DFT results

Compound, Space group, Case, Theory, Remark, Result
Br–H bond scission of HBr* to Br* + H* over Mo(321), -, -, rev-vdW-DF2, not checked against measurements, reaction energy with each species adsorbed separately -2.73 eV
a-SiO2 functionalized with OH at 4.1 groups/nm², -, "Cl atom (in Cl2MoO; bonded to Mo; accepting an H bond from O; one of 2 alike) of the adsorbed product of the step O-H* + O-MoOCl3* → (O)2MoOCl2* + HCl (earlier: MoOCl4 binds at O-H and loses Cl as HCl), coverage = 0.69/nm2", r²SCAN on r²SCAN+rVV10 geometries, "one small patch, and a learned potential made the glass; the surface is metastable, as it has a lower form; the product may have lower forms", "Bader effective charge of chlorine in the ground state -0.54 e; Bader charge on core-ionised Cl, counting the hole's positive charge 0.08 e; increase in the adsorbate's Bader electron population with the core hole (an overestimate of the charge transfer) 0.24; range of initial-state Cl 2p3/2 core-level shifts among like atoms (max − min) 0.17 eV"
clean (0001) facet of Co, -, "acetic acid adsorbed, supercell area of 0.84 nm²", r²SCAN+rVV10, -, "shortest O–Co distance between the molecule and the surface (O in the molecule, Co in the surface) 2.03 angstrom; max. Δd/d_0 of the molecule's O-H bonds on adsorption 3 %; adsorbate net charge from Bader analysis -0.06 e"
Si-for-Hf substitution at the (010)-plane 180° ferroelectric domain wall in o-phase (Pca2_1) HfO2, -, "DW type: locally Pbca with tetragonal pattern inverted and no polar-layer offset, charge: 0, defect position in nonpolar parent cell: (0, 0, 0), DW area per defect: 53 Å²", r²SCAN on r²SCAN+rVV10 geometries, not checked against measurements, "defect binding energy at the domain wall, where positive values favor binding 0.009 eV; absolute energy difference between the two domains 0.000 eV"
"TiN(111) surface with a full O monolayer at bulk-continuation N sites, one in three O present as O-H", -, "reaction OH* + BuSH → SBu* + H2O (BuSH = butanethiol), surface cell area 0.93 nm², p = 10 Pa", transition-state theory on optB88-vdW//r²SCAN+rVV10, not checked against measurements, log10 k in s⁻¹ for the product desorption step at 250 °C 12.7
"adsorbed layer of atomic iodine on NiSi(010) (Ni/Si-terminated, cell axes b < a < c)", -, A = 1.16 nm², rev-vdW-DF2, -, "φ (coverage 3.5 nm⁻²) 4.74 eV; adsorbate Bader charge, averaged over the adlayer, at 3.5 adsorbates/nm² -0.31 e; φ (coverage 4.3 nm⁻²) 4.70 eV; adsorbate Bader charge, averaged over the adlayer, at 4.3 adsorbates/nm² -0.31 e; φ (coverage 5.2 nm⁻²) 4.71 eV; adsorbate Bader charge, averaged over the adlayer, at 5.2 adsorbates/nm² -0.29 e"
gaseous Sr(allyl), -, name: (allyl)strontium, r²SCAN-D4//ωB97X-D3(BJ), not checked against measurements, VIE 4.97 eV; adiabatic ionisation potential (AIP) 4.91 eV; vertical electron affinity 0.63 eV; adiabatic electron affinity E_ea 0.70 eV; negative-ion vertical detachment energy 0.72 eV
organosilicate glass (SiCOH) with two methyl groups to three Si (modelled as Si27C18O45H54), -, one Xe atom, transition-state theory on rev-vdW-DF2 on r²SCAN+rVV10 geometries, "not checked against measurements; the glass is a bond-switching model; uncertain by an order of magnitude or more; a real film may be far more permeable; in some cells the top is approximate, as no saddle converged, or one of the path's saddles is unconfirmed, so the barrier may be too low, or a lower path may be missing", "log10 of the permeation coefficient in mol/(m·s·Pa) (low-pressure limit, 25 °C, median of 5 cells) -23.1; log10 of the permeation coefficient in mol/(m·s·Pa) (low-pressure limit, 200 °C, median of 5 cells) -19.7; log10 of the permeation coefficient in mol/(m·s·Pa) (low-pressure limit, 400 °C, median of 5 cells) -18.0"
"NH2/H-terminated AlN(10-10) (one NH2 on each surface Al, one H on each surface N)", -, "band of the N-H stretch of hydrogen-bonded NH bonded to Al and Hf (one mode per cell) at the reacting site after the step N-H* + HfCl4 → N-HfCl3* + HCl, simulation cell of 0.9 nm²", r²SCAN+rVV10, noisy force constants; the product may have lower forms; rough for a hydrogen-bonded group, anharmonic vibrational frequency in the Morse approximation 3002 cm⁻¹
a-InGaZnO4, -, "O atom (bonded to 1 In and 3 Zn; 2.71 Å from the defect) at an O vacancy holding one H (charge +1; as H on metal; the missing O was bonded to 2 Ga and 1 Zn; nearest metals Zn at 2.2 Å, Ga at 2.2 Å, Ga at 2.4 Å, Zn at 2.8 Å and Ga at 3.2 Å)", LAK on r²SCAN geometries, such values missed their lab check; a learned potential made the glass, nuclear quadrupole coupling constant C_Q of ¹⁷O -2.76 MHz
Co(CH2CHCH2)(CO)3* → Co(CH2CHCH)(CO)3* + H* on Si-precovered Co/Si-terminated CoSi(100) (14.1 Si/nm²), -, A = 1.56 nm², harmonic transition-state theory on RPBE//rev-vdW-DF2, "the surface itself rearranges; an adsorbed state may be short-lived; may be too fast, as any rise to the separated fragments isn't counted", log10 of the reverse reaction rate per site in s⁻¹ at unit coverages and 300 °C 9.6
amorphous indium gallium zinc oxide with an atomic ratio of In:Ga:Zn = 1:3:6, -, "Zn atom (bonded to 3 O; to 4 O without the defect; 2.29 Å from the defect) at an O vacancy holding one H (charge +1; as H on metal; the missing O was bonded to 1 In, 1 Ga and 1 Zn; nearest metals Ga at 2.0 Å, Zn at 2.3 Å, In at 2.7 Å, Zn at 3.3 Å and Zn at 3.5 Å)", HSE06 on r²SCAN geometries, such values missed their lab check; a learned potential made the glass; includes a lasting rearrangement of the glass, ⁶⁷Zn quadrupole coupling C_Q (eQV_zz/h) 47.1 MHz
silicon, -, "substitutional silver impurity, charge -2, spin 1/2, about C1 symmetry, nucleus: Si with 4 Si at 2.35 to 2.36 Å, 3.84 Å from the atom with the most spin", r²SCAN on HSE06 geometries, the isotropic part lacks core polarization, ²⁹Si Fermi contact term -23.0 MHz; b(²⁹Si) (A∥ = a + 2b) -2.97 MHz
amorphous indium gallium zinc oxide with an atomic ratio of In:Ga:Zn = 2:2:1, -, "In atom (with a share of the trapped electrons; neighbours O at 2.15, 2.17 and 2.36 Å; nearest metal Ga at 2.69 Å; 3.96 Å from the defect) at interstitial H (charge -1; as a hydroxyl; nearest metals Zn at 2.5 Å, Ga at 2.5 Å, In at 2.7 Å, Ga at 2.8 Å and Ga at 2.8 Å)", LAK ΔSCF on r²SCAN geometries, "not checked against measurements; a learned potential made the glass; metals trap two of the electrons, and in HSE06 such forms are almost never as stable as charge +1; without the cell's charged background, about 0.2 eV higher per unit of positive charge", "E_B(In 3d) − ⟨E_B(In 3d, defect-free film)⟩ 0.02 eV"
polar orthorhombic (Pca21) HfO2 with Mn on 6.25% of the cation sites and compensating vacancies on 3.12% of the O sites, -, "stress-free, one quasi-random Hf30Mn2O62 cell, single domain, axis 1 the long one and 3 along the polarization as counted from fluorite", r²SCAN+rVV10, not checked against measurements, "d33 piezoelectric coefficient -1.6 pm/V; d31 piezoelectric coefficient -2.2 pm/V; d32 piezoelectric coefficient -2.2 pm/V; d15 piezoelectric coefficient -2.3 pm/V; d24 piezoelectric coefficient 6.3 pm/V; piezoelectric strain coefficient d33,f of a laterally clamped film, along c -2.98 pm/V"
Hf2In5, P4/mbm, geometry optimized at the r²SCAN level, HSE06 + Boltzmann transport with a constant mean free path, the same calculation in r2SCAN missed its lab check; so anisotropic that a polycrystal's value can lie far from the mean, Hall carrier concentration n_H at 295 K (from the magnitude of the mean R_H) 0.889 ×10²² cm⁻³; Hall mobility per nm of mean free path at 295 K 3.20 cm²/(V s)
gas-phase reaction TeCl(NHtBu) → TeCl + NHtBu, -, -, a collision-limit estimate on ωB97M-V//PBE0-D3(BJ), not checked against measurements; spin-orbit coupling is treated only roughly, common logarithm of an upper bound on the high-pressure-limit rate constant in s⁻¹ at 200 °C -5.3; common logarithm of an upper bound on the high-pressure-limit rate constant in s⁻¹ at 300 °C -1.1; common logarithm of an upper bound on the high-pressure-limit rate constant in s⁻¹ at 400 °C 1.8
pseudomorphic Re on monolayer WS2, -, -, r²SCAN+rVV10, -, equibiaxial mismatch strain ε_xx = ε_yy relative to the film's own hcp (0001) (tensile > 0) 15.2 %
an adlayer of atomic F on Al-terminated RuAl(100), -, 1.07 nm² cell, r²SCAN+rVV10//rev-vdW-DF2, "not checked against measurements; may be too high, as it was run without spin", "average formation energy per adsorbate at a coverage of 0.9 nm⁻², relative to gas-phase F2 -4.86 eV; average formation energy per adsorbate at a coverage of 5.6 nm⁻², relative to gas-phase F2 -4.62 eV; average formation energy per adsorbate at a coverage of 9.3 nm⁻², relative to gas-phase F2 -4.51 eV; average formation energy per adsorbate at a coverage of 16.7 nm⁻², relative to gas-phase F2 -4.28 eV"
bare W(110), -, "(tert-butylimido)tris(dimethylamido)tantalum adsorbed on a full inhibitor layer of butanethiol (bound by BuSH → C4H9* + S* + ½ H2; 2.7 per nm²), less one molecule per cell,, 1.48 nm² cell", transition-state theory on r²SCAN+rVV10, "not checked against measurements; the inhibitors move aside, over an unknown barrier; with estimated vibrations", activation energy for molecular desorption from the Arrhenius equation at 250 °C 1.15 eV; log10 of the pre-exponential factor for molecular desorption in s⁻¹ at 250 °C 23.8; log10 of the molecular desorption rate constant in s⁻¹ at 150 °C 10.1; log10 of the molecular desorption rate constant in s⁻¹ at 250 °C 12.7
chlorine-passivated Si0.5Ge0.5(100)-(2×1) surface with a single Cl on every dimer atom, -, "reaction SiH2Cl2 → SiH2Cl* + Cl* (opening one of the surface's Si-Ge bonds), supercell area of 1.22 nm²", HSE06-D3(BJ)//r²SCAN+rVV10, r2SCAN+rVV10 missed its lab check on barriers; a lower path may exist; one random arrangement of the alloy, barrier height measured from the adsorbed state 2.35 eV; energy of the transition state with respect to the separated reactants 2.04 eV
adsorbed CO2 on an unsupported WSe2 monolayer, -, "not dissociated, surface concentration 0.66E14 cm-2", r²SCAN+rVV10, -, Bader net charge on the adsorbed molecule or its fragments -0.03 e; adsorbate-induced shift of the vacuum level -0.01 eV
"N at the Cu/SiO2 coincidence phase boundary, (111) plane of Cu against the O-terminated (0001) plane of α-quartz SiO2", -, "most open Cu site, solute density 1/0.66 nm⁻², coincidence cell 4:1, twist 0°, ε(SiO2) = 2.8%, 2.8%", r2SCAN, "not checked against measurements; an idealized interface, with no sites tried inside the SiO2; the solute relaxes over 1 Å off that site", "solute segregation energy, referenced to an interstitial site in bulk Cu (negative values favour segregation) -0.41 eV"
monoclinic zirconia, -, "hydrogen interstitial defect, net magnetization 0 μB (q = +1), 1 μB (q = 0)", HSE06 + one-dimensional multiphonon theory, "one charge is never the lowest (negative U); from an extrapolated curve; near or past the s-wave limit, so it only shows fast capture; such values missed their lab check badly, and real capture can be far faster", "direct non-radiative multiphonon capture cross-section for electrons at 300 K, defect initially in charge state +1 1.4e-13 cm²; direct non-radiative multiphonon capture cross-section for electrons at 150 K, defect initially in charge state +1 1.9e-13 cm²; direct non-radiative multiphonon capture cross-section for electrons at 450 K, defect initially in charge state +1 1.3e-13 cm²; C_n (300 K, direct multiphonon capture, defect charge q = +1 before capture) 9.4e-07 cm³/s; local Arrhenius activation energy of the electron-capture cross-section σ_n at about 300 K, trap charge +1 before capture -0.01 eV"
β-Si3N4(0001) slab capped with 6.0 OH/nm² and 6.0 NH/nm², -, "etch step (*N)2(*NH)SiF + HF(g) → (*N)2SiF2···*NH2 (HF adding across the Si-N back bond (to *NH)), in-plane cell area of 1.50 nm²", r²SCAN+rVV10, "the surface is metastable, as it has a lower form", "change in surface-normal dipole per cell at the TS vs. the pre-reaction surface (outward positive) -0.03 e Å; Δμ_⊥ per cell (initial surface → adsorbed products, outward positive) 0.12 e Å"
NO-covered Hf/N-terminated HfN(100), -, A = 1.03 nm², rev-vdW-DF2, "the surface itself rearranges; the program warned about an electronic state; may be far too high, as forms that rebuild the surface were set aside", "φ (coverage 8.8 nm⁻²) 6.49 eV; adsorbate Bader charge, averaged over the adlayer, at 8.8 adsorbates/nm² -0.90 e"
ruthenium interstitial in amorphous HfAl2O5, -, "net charge +3, Fermi energy at midgap, cell average over ground-state sites", PBEsol on r²SCAN geometries, not checked against measurements; a learned potential made the glass; the glass settled further in some cells; this method may prefer other sites, solution energy relative to bulk Ru 3.81 eV; solution energy relative to a free Ru atom -3.96 eV
Ca4In2N, I41/amd, geometry optimized at the r²SCAN level, LAK + Boltzmann transport with a constant relaxation time, the same calculation in r2SCAN missed its lab check on Hall coefficients for a constant mean free path; so anisotropic that a polycrystal's value can lie far from the mean, "ordinary R_H at 295 K (H ∥ a, low-field limit, negative if electron-like) 12.3 ×10⁻¹⁰ m³/C; low-field ordinary Hall coefficient R_H at 295 K for B ∥ c 3.01 ×10⁻¹⁰ m³/C; ordinary Hall coefficient R_0 in the weak-field limit at 295 K, averaged over directions (negative for electron-like carriers) 9.17 ×10⁻¹⁰ m³/C"
Pd3As, I-4, geometry optimized at the r²SCAN level, r²SCAN with spin–orbit coupling + Boltzmann transport with a constant mean free path, not checked against measurements, "orbital magnetoresistance with the field perpendicular to the current (three-axis average, field × mean free path = 100 T nm) 3.0 %; orbital magnetoresistance with the field perpendicular to the current (three-axis average, field × mean free path = 1000 T nm) 85 %; orbital contribution to the longitudinal magnetoresistance at Bλ = 100 T nm, averaged over x, y and z 1.2 %; orbital contribution to the longitudinal magnetoresistance at Bλ = 1000 T nm, averaged over x, y and z 27 %"
AlH(CH3)2Cl(a) → Al(CH3)2Cl(a) + H(a) on the Al-terminated (110) face of Al3Ti, -, -, RPBE//rev-vdW-DF2, this method puts whole depositions too far uphill; an adsorbate has partly split, reaction energy with each species adsorbed separately 0.15 eV
amorphous indium gallium zinc oxide with an atomic ratio of In:Ga:Zn = 5:1:6, -, "In atom (neighbours O at 2.13, 2.22, 2.25, 2.26 and 2.31 Å; H at 1.89 Å; nearest metal Zn at 3.15 Å; 1.89 Å from the defect) at interstitial H (charge -1; as H on metal; nearest metals In at 1.9 Å, In at 2.0 Å, In at 2.2 Å, Zn at 2.9 Å and In at 3.5 Å)", r²SCAN ΔSCF, "not checked against measurements; a learned potential made the glass; usually not the lowest form at this charge; includes a lasting rearrangement of the glass; without the cell's charged background, about 0.2 eV higher per unit of positive charge", "E_B(In 3d) − ⟨E_B(In 3d, defect-free film)⟩ 0.13 eV"
magnesium–indium neutral-atom pair in isolation, -, "for the lowest state found, signed by the polarity of the indium end", scalar-relativistic r²SCAN, -, electric dipole moment at an internuclear distance of 1.1 Å -0.72 D; electric dipole moment at an internuclear distance of 1.2 Å -0.80 D; electric dipole moment at an internuclear distance of 1.3 Å -0.90 D; electric dipole moment at an internuclear distance of 1.4 Å -1.01 D; electric dipole moment at an internuclear distance of 1.5 Å -1.13 D; electric dipole moment at an internuclear distance of 1.6 Å -1.25 D